Within r2SCAN+U (on a learned potential's structures, which DFT didn't relax again where its forces were small, with any size correction from that potential's own relaxations), Ca₃FeO₁₂ScSi₃ in Ia3̄, #206 is found to have a migration barrier for interstitial H in all three directions of 0.7 eV.
Within r2SCAN (on a learned potential's structures, which DFT didn't relax again where its forces were small, with any size correction from that potential's own relaxations), PrAlO3 in R-3c (ion: H, by: interstitial, directions: 3) (remark: here with no correction for the supercell's size) is found to have a migration barrier for interstitial H in all three directions of 0.34 eV.